Q: What does r2SCAN meta-GGA give for orthorhombic PtSi?
A: The spin polarisation of the current, negative for the minority spin is 0.0 %, the lowest plasma frequency of any direction is 4.58 eV, the highest plasma frequency of any direction is 4.99 eV, the resistivity times mean free path is 17.1 10⁻¹⁶ Ω m², the resistivity times mean free path, along the best axis is 15.4 10⁻¹⁶ Ω m² and the resistivity times mean free path, along the worst axis is 19.2 10⁻¹⁶ Ω m².

Q: What does GGA-PBEsol give for Pt3Sc2Si2 [Pbam, #55]?
A: The spin polarisation of the current, negative for the minority spin is 0.0 %.